DFT results

Compound, System, Theory, Remark, Result
aqueous deprotonation step [TaCl2(OH)4]⁻ → [TaOCl2(OH)3]²⁻ + H⁺, -, r²SCAN-D4/SMD//B3LYP-D4 with 12 explicit outer waters, the same calculation in ωB97M-V/SMD missed its lab check; the method's mean absolute error on like measurements is 2.6 log units, ionisation constant pKa at 25 °C 2.1
proton dissociation step [Cr(C2H3N3)(H2O)5]^3+ <=> [Cr(C2H3N3)(OH)(H2O)4]^2+ + H^+ in water, "ligand, in any protonation state: 1,2,4-triazole", ωB97M-V/SMD//B3LYP-D4 with no outer waters and a literature proton hydration energy, this method missed its lab check; the method's mean absolute error on like measurements is 4.1 log units, ionisation constant pKa at 25 °C -4.9; ΔG° of reaction at 25 °C -27.8 kJ mol⁻¹
the aqueous equilibrium [Zn(HO2)(H2O)5]⁺ ⇌ [Zn(HO2)(OH)(H2O)3] + H2O + H⁺, "ligand, in any protonation state: peroxide", ωB97M-V/SMD//B3LYP-D4 with no outer waters and a literature proton hydration energy, this method missed its lab check; the method's mean absolute error on like measurements is 4.1 log units, ionisation constant pKa at 25 °C 7.3; ΔG° of reaction at 25 °C 41.5 kJ mol⁻¹
proton dissociation step [Ir(OH)(H2O)5]^2+ <=> [Ir(OH)2(H2O)4]^+ + H^+ in water, -, ωB97M-V/SMD//B3LYP-D4 with 12 explicit outer waters, this method missed its lab check; the method's mean absolute error on like measurements is 1.6 log units, ionisation constant pKa at 25 °C 3.7; ΔG° of reaction at 25 °C 21.4 kJ mol⁻¹
aqueous equilibrium [WO2F(OH)2(H2O)]⁻ ⇌ [WO3F(OH)]²⁻ + H2O + H⁺, -, DLPNO-CCSD(T)/CBS//B3LYP-D4 plus ωB97M-V/SMD solvation with no outer waters and a literature proton hydration energy, the same calculation in ωB97M-V/SMD missed its lab check; the method's mean absolute error on like measurements is 4.4 log units, ionisation constant pKa at 25 °C 10.8
aqueous-phase dissociation according to [Cu(C3H4N2)(H2O)3]⁺ ⇄ H⁺ + [Cu(C3H4N2)(OH)] + 2 H2O, "ligand, in any protonation state: pyrazole", PBE0-D3(BJ)/SMD//B3LYP-D4 with no outer waters and a literature proton hydration energy, the same calculation in ωB97M-V/SMD missed its lab check; the method's mean absolute error on like measurements is 4.1 log units, ionisation constant pKa at 25 °C 6.5
the aqueous equilibrium [Cr(OH)(H2O)5]²⁺ ⇌ [Cr(OH)2(H2O)4]⁺ + H⁺, -, ωB97M-V/C-PCM//B3LYP-D4 with no outer waters and a literature proton hydration energy, the same calculation in ωB97M-V/SMD missed its lab check, ionisation constant pKa at 25 °C -3.9
formation of the [CoF3(OH)(H2O)2]⁻ anion by H⁺ release from aqueous [CoF3(H2O)3], -, PBE0-D3(BJ)/SMD//B3LYP-D4 with 12 explicit outer waters, the same calculation in ωB97M-V/SMD missed its lab check; the method's mean absolute error on like measurements is 2.2 log units; a species may have a lower form; a structure keeps a stray imaginary mode, ionisation constant pKa at 25 °C 8.1
aqueous-phase conversion of [Mg(H2PO4)(H2O)5]⁺ to [Mg(HPO4)(H2O)5] with release of H⁺, "ligand, in any protonation state: phosphate", LC-ωPBE-D3(BJ)/SMD//B3LYP-D4 with no outer waters and a literature proton hydration energy, the same calculation in ωB97M-V/SMD missed its lab check; the method's mean absolute error on like measurements is 4.1 log units, ionisation constant pKa at 25 °C 6.5
the aqueous equilibrium [PtCl3(OH)(H2O)2] ⇌ [PtCl3(OH)2(H2O)]⁻ + H⁺, -, PBE0-D3(BJ)/SMD//B3LYP-D4 with no outer waters and a literature proton hydration energy, the same calculation in ωB97M-V/SMD missed its lab check; the method's mean absolute error on like measurements is 4.1 log units; a species may have a lower form, ionisation constant pKa at 25 °C 2.2
aqueous deprotonation C2H3O3⁻ → C2H2O3²⁻ + H⁺, "ligand, in any protonation state: glycolate", DLPNO-CCSD(T)/CBS//B3LYP-D4 plus ωB97M-V/SMD solvation with no outer waters and a literature proton hydration energy, the same calculation in ωB97M-V/SMD missed its lab check; the method's mean absolute error on like measurements is 3.2 log units, ionisation constant pKa at 25 °C 28.3
dissociation of CH3N5 into H⁺ and CH2N5⁻ in aqueous solution, "ligand, in any protonation state: 5-aminotetrazolate", ωB97M-V/C-PCM//B3LYP-D4 with no outer waters and a literature proton hydration energy, the same calculation in ωB97M-V/SMD missed its lab check, ionisation constant pKa at 25 °C 7.2
aqueous equilibrium HS⁻ ⇌ S²⁻ + H⁺, "ligand, in any protonation state: sulfide", ωB97M-V/C-PCM//B3LYP-D4 with no outer waters and a literature proton hydration energy, the same calculation in ωB97M-V/SMD missed its lab check, ionisation constant pKa at 25 °C 32.6
"dissociation of aqueous [MoO2(O2)(H2O)2] into [MoO2(O2)(OH)]⁻, H⁺ and H2O", "ligand, in any protonation state: peroxide", ωB97M-V/C-PCM//B3LYP-D4 with no outer waters and a literature proton hydration energy, the same calculation in ωB97M-V/SMD missed its lab check, ionisation constant pKa at 25 °C -7.4
proton dissociation step [Pd(NH3)2(H2O)2]^2+ <=> [Pd(NH3)2(OH)(H2O)]^+ + H^+ in water, -, ωB97M-V/SMD//B3LYP-D4 with 12 explicit outer waters plus a DLPNO-CCSD(T) correction found without them, the same calculation in ωB97M-V/SMD missed its lab check; the method's mean absolute error on like measurements is 1.9 log units, ionisation constant pKa at 25 °C 2.5
solution-phase equilibrium [GaCl2(H2O)4]⁺ ⇄ [GaCl2(OH)(H2O)2] + H⁺ + H2O (solvent: water), -, r²SCAN-D4/SMD//B3LYP-D4 with no outer waters and a literature proton hydration energy, the same calculation in ωB97M-V/SMD missed its lab check; the method's mean absolute error on like measurements is 4.0 log units, ionisation constant pKa at 25 °C 0.0